Simulation summary

Crystal	Space group	Theory	EPC constant λ at a p-type doping level of 0.1 holes/atom (r2SCAN)	r2SCAN logarithmically averaged phonon energy ħω_log at a doping of 0.1 holes per atom [meV]	Superconducting critical temperature Tc at a hole doping of 0.1 per atom (anisotropic theory, r2SCAN) [K]	Superconducting critical temperature Tc at a hole concentration of 0.1 per atom in r2SCAN [K]	observed
bismuth selenide	R-3m, No. 166	DFT-r2SCAN	0.52	9.0	1.4	1.3	-
Ag2HgSnTe2Se2	C2, No. 5	DFT-r2SCAN	0.40	5.1	0.2	0.2	-
rock-salt indium nitride	Fm-3m, No. 225	DFT-r2SCAN	0.17	31.3	0.0	0.0	InN (P63mc): superconducting temperature 3 K
Ag2In2TeSe3	C2, No. 5	DFT-r2SCAN	0.36	6.4	0.1	0.1	-
GST124	R3m, No. 160	DFT-r2SCAN	0.44	7.5	0.5	0.5	-
Cd2SnSiAs4	I-4, No. 82	DFT-r2SCAN	0.56	11.2	2.3	2.0	-
Cu2InGaS4	I-42m, No. 121	DFT-r2SCAN	0.17	14.4	0.0	0.0	-
AgGaSeS	Cc, No. 9	DFT-r2SCAN	0.38	9.9	0.3	0.3	-
Ag2CuAsSe4	I-4, No. 82	DFT-r2SCAN	0.61	6.4	1.7	1.5	-
stannite copper zinc germanium selenide	I-42m, No. 121	DFT-r2SCAN	0.28	11.8	0.0	0.0	-
orthorhombic Cu3AsS4	-	DFT-r2SCAN	0.22	17.4	0.0	0.0	-
WSi2N4	P63/mmc	DFT-r2SCAN	1.22	29.2	30.7	31.8	-
Ag2HgSnS4	Pmn2_1, No. 31	DFT-r2SCAN	0.43	6.8	0.4	0.3	-